Crystal	Symmetry	Case	Theory	Remark	Computed band gap [eV]	expt.
Ca$_2$SnO$_4$	Pbam, #55	-	HSE06	-	4.53	band gap 5.05 eV
Au2ClF3	C2	C2 order with 38% unlike pairs	HSE06+D3(BJ)	-	0.49	-
PtAu$_2$InBi	P3m1, #156	-	HSE06	-	0.00	-
ZrMoGe$_4$	F222, #22	in the unit cell of TiMoGe$_4$	LDA	-	0.00	-
Co$_2$TiSi$_2$	I4/mmm, #139	-	r2SCAN+SOC	-	0.00	-
CsAuSe$_2$	P4/mbm, #127	under an applied pressure of 1 GPa	HSE06	-	1.77	-
Ca$_2$AlCrF$_{10}$	P-1, #2	-	PBEsol	-	1.79	-
BiZnPTe	R-3m	-	HSE06+D3	-	0.99	-
Pd$_7$PbSb$_2$	Fmmm, #69	-	AM05	-	0.00	-
CaMgTi$_4$O$_8$	Amm2, #38	-	HSE06	doubtful	0.83	-
MgO	Fm-3m	-	HSE06	-	6.19	band gap 8.0 eV (rock-salt, approximate value)
Zr$_3$MoC$_4$	I4/mmm, #139	in the unit cell of Ti$_3$MoC$_4$	r2SCAN+SOC	-	0.00	-